Formula	Space group	System	Theory	Result
Zr₄RuRh	P4/mmm, no. 123	neutral Zr-on-Rh antisite defect, periodic cell with 24 atoms	MS1	density of states within about 0.4 eV of the Fermi energy 0.958 states/eV per atom
Mg2Pd3Cu3	Pmmm	neutral Cu-on-Mg antisite, 32-atom cell	GGA-PBEsol	density of states within about 0.4 eV of the Fermi energy 0.290 states/eV per atom
Sr₂CaRuO₆	P2₁/c, no. 14	Bi on the Ru site, 1/4 substitution	r²SCAN	density of states within about 0.4 eV of the Fermi energy 0.266 states/eV per atom; spin polarisation near the Fermi level 94.82 %; total magnetic moment per cell 5 μ_B; highest spin moment of any atom 1.014 μ_B
Ba2AuIn3Al4	P-4m2	neutral In-on-Al antisite (site 2 of 3), 30-atom cell	r²SCAN	density of states within about 0.4 eV of the Fermi energy 0.346 states/eV per atom
Ni₂CuBi₄	P2₁/m, no. 11	Ag on the Cu site, 1/4 substitution	GGA-PBEsol	density of states within about 0.4 eV of the Fermi energy 0.405 states/eV per atom
Ni₃CuAl₄	Im3̄m, no. 229	neutral Al-on-Cu antisite defect, periodic cell with 32 atoms	DFT-LDA	density of states within about 0.4 eV of the Fermi energy 0.306 states/eV per atom
LaSc₂O₄	I4₁/amd, no. 141	Mo on the Sc site, 1/8 substitution	GGA-PBEsol	density of states within about 0.4 eV of the Fermi energy 0.160 states/eV per atom; spin polarisation near the Fermi level -47.14 %; total magnetic moment per cell 1 μ_B; highest spin moment of any atom 0.720 μ_B
Zr₆FeBi₂	P31m, no. 157	neutral Zr-on-Bi antisite defect, periodic cell with 27 atoms	DFT-LDA	density of states within about 0.4 eV of the Fermi energy 1.079 states/eV per atom